* freely suspended single-layer graphene, one impact of a neutral 25 eV Ne atom, incident along the normal, aimed at a point 0.1 Å from the highest C atom, on a line that passes 0.10 Å from C at the top and 1.36 Å from C at the top, slab at 0 K, at the moment of the greatest force on the projectile: RPBE on r2SCAN geometries (remark: not checked against measurements; one trajectory, not a mean) potential energy (relative to the slab at rest and the projectile far away) 15.74 eV
* wurtzite AlN with Hf on 6.25% of the cation sites and compensating vacancies on 2.08% of the cation sites, (0001) film at +3% biaxial strain, one quasi-random Al44Hf3N48 cell, uniform polarization reversal through the layered hexagonal structure: r2SCAN+rVV10 mean travel of the anions relative to the cations 1.027 Å, effective charge of an anion over its travel -3.04 e
* Si2H6 adsorbed on Si-terminated IrSi(011) (axes b < a < c) precovered with 2.5 CH2CHCH2 per nm², 1.57 nm² cell: rev-vdW-DF2 (remark: it may split as it lands) longest Si-H bond length within the adsorbate 1.50 Å, Si-Si bond length within the adsorbate 2.35 Å
* polar Pca2₁ phase of Hf₀.₅Zr₀.₅O₂ with 6.25 cat.% Er and compensating vacancies on 1.56% of O sites, (001) film at -2% biaxial strain, one quasi-random Hf15Zr15Er2O63 cell, uniform polarization reversal through the tetragonal structure: DFT (PBEsol) (remark: not checked against measurements) switching barrier 41.2 meV per formula unit, energy of the reversed state relative to the start, with the dopants left in place 15.1 meV per formula unit, spontaneous polarization (half the charge switched along c) 54.8 μC/cm²
* TiSi (Pnma), Ag on Si's site: RPBE on r2SCAN geometries (remark: not checked against measurements) solution energy (against bulk Ag and bulk Si) 2.39 eV
* amorphous InGaZnO₄ with a low mass density of 5.53 g cm⁻³, O atom (bonded to 2 In and 2 Zn; 3.34 Å from the defect) at an O vacancy with one H 4.3 Å away (charge +1; as H on metal; the missing O was bonded to 3 Ga and 1 Zn; the metals nearest to the vacant site are Ga at 2.1 Å, Zn at 2.2 Å, Ga at 2.4 Å, Ga at 2.5 Å and Ga at 3.1 Å): DFT (r2SCAN) (remark: such values missed their lab check; a learned potential made the glass; the structure isn't a minimum in HSE06) quadrupole coupling C_Q of ¹⁷O 2.45 MHz, field-gradient asymmetry η 0.13
* Hf at the Mo(110)/α-quartz SiO₂(0001) coincidence interface with O-terminated SiO₂, substituting on the most open Mo site, one solute atom per 1.19 nm², matched at 17:6 surface cells, rotated by 4.7°, SiO2 strained by -0.9% and -4.3%: DFT (r2SCAN) (remark: not checked against measurements; an idealized interface, with no sites tried inside the SiO2; the partner has distorted) segregation energy from a substitutional site in bulk Mo (negative if bound) -0.17 eV
* β-Si3N4(0001) with 6.0 F and 6.0 NH per nm², Al atom (bonded to O and 2 C, and to F of the surface) of intact adsorbed AlMe2(OiPr), coverage 0.67 per nm²: PBEsol ΔSCF on r2SCAN+rVV10 geometries (remark: not checked against measurements; at best metastable, as a reacted form is lower) core-level Al 2p3/2 binding-energy shift (relative to Al bonded to O and 2 C in gaseous AlMe2(OiPr)) -1.00 eV
* product complex of the gas-phase ligand exchange AlF3 + Al(N(CH3)2)3 → Al(N(CH3)2)F2 + Al(N(CH3)2)2F, singlet: ωB97X-D3(BJ) Al-F distance (bond that the reaction breaks) 3.93 Å, Al-F Mayer bond order (bond that the reaction breaks) 0.00, Al-N distance (bond that the reaction breaks) 1.96 Å, Al-N Mayer bond order (bond that the reaction breaks) 0.66, Al-N distance (bond that the reaction forms) 1.91 Å, Al-N Mayer bond order (bond that the reaction forms) 0.71
* one Sc atom on suspended single-layer 1H-WSe₂ with a pair of neighbouring V_Se in the upper face, where it lands from above: r2SCAN+rVV10 Bader charge of Sc 1.38 e, Hirshfeld moment of Sc 0.33 μB, net spin moment 1 μB, shortest Sc-W distance 2.76 Å, shortest Sc-Se distance 2.85 Å
* tetragonal P42/nmc HfO₂ with La substituting 3.12% of the cation sites and H substituting 1.56% of the anion sites, stress-free, one quasi-random Hf31LaO63H cell: r2SCAN+rVV10 (remark: this method missed its lab check) energy relative to the polar Pca21 phase 83.2 meV per formula unit
* amorphous indium gallium zinc oxide with an atomic ratio of In:Ga:Zn = 1:3:2, O atom (bonded to 2 Ga and 1 Zn; 2.88 Å from the defect) at interstitial H (charge -1; as a hydroxyl; nearest metals Ga at 2.3 Å, Zn at 2.5 Å, Zn at 3.0 Å, In at 3.2 Å and Zn at 3.4 Å): LAK on r2SCAN geometries (remark: such values missed their lab check; a learned potential made the glass; metals trap two of the electrons, and in HSE06 such forms are almost never as stable as charge +1) quadrupole coupling C_Q of ¹⁷O 4.60 MHz
* W(110)/a-SiO₂/W(110) stack with 1.8 extra O atoms per nm², O atom (bonded to 1 Si at 1.64 Å and 2 W at 2.05 to 2.24 Å; 2.1 Å from the defect's centre; 1.3 Å outside the electrode's outer plane) at a W vacancy (in the electrode's outer plane) in a stack: PBEsol ΔSCF on r2SCAN geometries (remark: atoms' shifts narrowly missed their lab check; one small model of the interface; the stack has a lower, rebuilt form) core-level O 1s binding-energy shift (relative to the same atom without the defect) -0.48 eV, initial-state part of the O 1s shift (relative to the same atom without the defect) -0.59 eV, final-state (screening) part of the O 1s shift (relative to the same atom without the defect) 0.11 eV
* amorphous indium gallium zinc oxide with an atomic ratio of In:Ga:Zn = 5:1:3, In atom (bonded to 5 O; 3.92 Å from the defect) at interstitial H (charge -1; as H on metal; nearest metals In at 1.8 Å, In at 1.9 Å, Zn at 2.8 Å, Ga at 2.9 Å and Zn at 3.2 Å): LAK on r2SCAN geometries (remark: such values missed their lab check, which had only other elements; a learned potential made the glass; usually not the lowest form at this charge; the sign means little, as η is near 1) quadrupole coupling C_Q of ¹¹⁵In -251 MHz
* hydroxylated monoclinic ZrO2(-111), with 4.5 bridging OH per nm², band of the Zr-O stretch of O bonded to Mo and Zr (mixed with the antisymmetric Zr-O stretch of O bonded to Mo and three Zr; Mo-O stretch of O bonded to Mo and three Zr; one mode per cell) at the reacting site after the step O-H* + MoO2Cl2 → O-MoO2Cl* + HCl, 1.3 nm² cell: r2SCAN+rVV10 (remark: the product may have lower forms; less sure, as it couples to atoms that were held) share of the named motion in the band 37 %
* rocksalt-structured Al₀.₇₅Sc₀.₂₅N with 2.08% of its cation sites taken by Zn and 2.08% by Hf, stress-free, one quasi-random Al34Sc12HfZnN48 cell: r2SCAN+rVV10 (remark: not checked against measurements) lattice constant a 4.190 Å
* a-TiO₂, one N2 molecule: r2SCAN on r2SCAN+rVV10 geometries (remark: not checked against measurements; a learned potential made the glass; in some cells the gas only turns or shifts at the saddle, or the barrier is only a lower bound for its path, or a lower path may be missing, or one of the path's saddles is unconfirmed, so the barrier may be too low) barrier to permeation (highest point of the easiest path through the glass, relative to the free gas, median over 5 cells) 4.34 eV, barrier to diffusion (highest point of the easiest path through the glass, relative to the lowest site, median over 5 cells) 2.82 eV
* wurtzite ZnO, lithium–vacancy defect pair (Li_Zn–V_O), charge 0, spin 1/2, about Cs symmetry, nucleus: O with 4 Zn at 1.94 to 1.99 Å, 1.94 Å from the atom with the most spin, mean of 2 alike, the lower in isotropic coupling's size of 2 such: DD-PBE0 on HSE06 geometries (remark: this charge is never the stable one) isotropic ¹⁷O hyperfine coupling a -16.5 MHz, axial ¹⁷O hyperfine coupling b (A∥ = a + 2b) -3.40 MHz, quadrupole coupling eQVzz/h of ¹⁷O -0.89 MHz, net spin on the atom (in its Voronoi cell) 0.022 electrons
* gas-phase reaction In(CH₃)Cl₂ + HCl → InCl₃ + CH₄: transition-state theory with Eckart tunneling on PW6B95-D3(BJ)//ωB97X-D3(BJ) (remark: the same calculation in ωB97M-V missed its lab check on rates) log10 of the rate constant in cm³ molecule⁻¹ s⁻¹ (100 °C, high-pressure limit) -21.4, log10 of the rate constant in cm³ molecule⁻¹ s⁻¹ (200 °C, high-pressure limit) -19.8, log10 of the rate constant in cm³ molecule⁻¹ s⁻¹ (300 °C, high-pressure limit) -18.6, log10 of the rate constant in cm³ molecule⁻¹ s⁻¹ (400 °C, high-pressure limit) -17.8
* the gas-phase dissociative ionization e⁻ + AlMe2(iPr-amd) → AlMe2⁺ + iPr-amd + 2 e⁻, iPr-amd: N,N'-diisopropylacetamidinato: PBE0-D3(BJ)//ωB97X-D3(BJ) (remark: not checked against measurements) thermochemical threshold energy at 0 K 11.27 eV
* the gas-phase reaction Ir2Cl6 → 2 IrCl3: ωB97M-V//PBE0-D3(BJ) (remark: not checked against measurements; an entropy counts only the lowest spin's states; spin-contaminated; a ground state's spin is unsure) dissociation enthalpy at 298 K 197.8 kJ/mol
* YAG (Y₃Al₅O₁₂) (No. 230), lithium replacing aluminum (Li_Al), on the 24d site with 4 O neighbours at a mean 1.77 Å: hybrid DFT (HSE06) distance from the Li atom to its nearest neighbour, O (charge +3) 1.77 Å, displacement of the Li atom from the lattice site (charge +3) 1.46 Å, distance from the Li atom to its nearest neighbour, O (charge +1) 1.75 Å, displacement of the Li atom from the lattice site (charge +1) 0.74 Å, distance from the Li atom to its nearest neighbour, O (charge -2) 1.92 Å, displacement of the Li atom from the lattice site (charge -2) 0.01 Å
* ZB GaAs, selenium–hydrogen defect pair (Se_As–Hᵢ), charge +1, spin 1/2, about C3v symmetry, nucleus: As with 4 Ga at 2.42 to 2.45 Å, 4.61 Å from the atom with the most spin, mean of 3 alike: DD-PBE0 on HSE06 geometries (remark: this charge is never the stable one) quadrupole coupling eQVzz/h of ⁷⁵As -10.0 MHz, net spin on the atom (in its Voronoi cell) 0.036 electrons
* bare W(110), O atom (in CO; bonded to C, and to W of the surface) of the adsorbed product of the step Ni(CO)4 → Ni(CO)3* + CO*, coverage 0.88 per nm²: RPBE ΔSCF on r2SCAN+rVV10 geometries (remark: its lab check passed, but had no case like this; the product may have lower forms) core-level O 1s binding energy (from the Fermi level, calibrated to one measured line) 531.02 eV